Calculated properties

[MACE-MPA-0 (machine-learned potential)] TaRuAgNi (No. 47): formation energy from the elements = 0.02 eV atom⁻¹
[SCAN] In₅AlN₃As₃ (No. 156) (remark: doubtful: it includes the strain energy of another functional's geometry): formation energy from the elements = -0.06 eV atom⁻¹
[DFT-r2SCAN] LiNaNb2O6 (Pmm2): formation energy from the elements = -2.72 eV atom⁻¹
[SOGGA] ZrTa₃Ga₂ (No. 42): formation energy from the elements = -0.35 eV atom⁻¹
[DFT-r2SCAN] Lu₄O₄HF₃ (No. 6): formation energy from the elements = -3.71 eV atom⁻¹
[DFT (LDA)] MgCdHgTe₃ (No. 8): formation energy from the elements = -0.44 eV atom⁻¹
[r2SCAN+D3(BJ)] ScSi₂ (No. 63): formation energy from the elements = -0.57 eV atom⁻¹
[PET-OMat-S (machine-learned potential)] ZnNiP (No. 129): formation energy from the elements = -0.32 eV atom⁻¹
[DFT (LDA)] AgZn₂AlS₄ (No. 121): formation energy from the elements = -0.86 eV atom⁻¹
[BEEF-vdW] LuIn₂Te₂S₂ (No. 8) (remark: doubtful: it includes the strain energy of another functional's geometry): formation energy from the elements = -0.79 eV atom⁻¹
[WC] half-Heusler ZrRuTe: formation energy from the elements = -0.68 eV atom⁻¹
[DFT-r2SCAN] Ba₂Mg₃Al (No. 166): formation energy from the elements = -0.11 eV atom⁻¹
[MACE-MPA-0 (machine-learned potential)] Ti3V3C2N4 (P3m1): formation energy from the elements = -1.17 eV atom⁻¹
[DFT-HSE06] CaYRu2Si2 (P4mm): formation energy from the elements = -0.86 eV atom⁻¹
[DFT-r2SCAN] Ni₃AuIn₄ (No. 229): formation energy from the elements = -0.04 eV atom⁻¹
[r2SCAN+rVV10] InCu₃S₂ (No. 12): formation energy from the elements = -0.26 eV atom⁻¹
[DFT-PBEsol] MgZn₅S₆ (No. 156): formation energy from the elements = -0.92 eV atom⁻¹
[DFT-PBEsol] Sr₂GeSe₄ (No. 11): formation energy from the elements = -1.28 eV atom⁻¹
[DFT-HSE06] Ca₃Zn (No. 221) (remark: doubtful: it includes the strain energy of another functional's geometry): formation energy from the elements = 0.05 eV atom⁻¹
[PET-OMat-S (machine-learned potential)] B7N4P3 (I-4m2): formation energy from the elements = -0.48 eV atom⁻¹
[SCAN] KNa₂P (No. 160) (remark: doubtful: it includes the strain energy of another functional's geometry): formation energy from the elements = -0.38 eV atom⁻¹
[PET-MAD-S 1.6 (machine-learned potential)] CdHg₆Se₇ (No. 160): formation energy from the elements = -0.33 eV atom⁻¹
[r2SCAN+D3(BJ)] Ga₅AlP₃Sb₃ (No. 156): formation energy from the elements = -0.32 eV atom⁻¹
[r2SCAN+SOC] BaPdSi3 (I4mm): formation energy from the elements = -0.50 eV atom⁻¹
[DFT (LDA)] Sr₂PbSiCl₂ (No. 15) (remark: doubtful: it includes the strain energy of another functional's geometry): formation energy from the elements = -1.31 eV atom⁻¹
[PET-OMAD-S (machine-learned potential)] ZnCd₃C₄N₈ (No. 166): formation energy from the elements = 0.02 eV atom⁻¹
[PET-MAD-S 1.6 (machine-learned potential)] InAl₅P₄As₂ (No. 156): formation energy from the elements = -0.62 eV atom⁻¹
[OFR2] YAgSn (F-43m): formation energy from the elements = -0.61 eV atom⁻¹
[DFT-PBEsol] Y₃In₂Al (No. 123): formation energy from the elements = -0.51 eV atom⁻¹
[rVV10] Zr₃S₂Se₄ (No. 156): formation energy from the elements = -1.44 eV atom⁻¹
[rev-vdW-DF2] Rh₃Cu (No. 123): formation energy from the elements = 0.04 eV atom⁻¹
[r2SCAN+D3(BJ)-ATM] Mg₂Hf₂GeO₈ (No. 5): formation energy from the elements = -2.96 eV atom⁻¹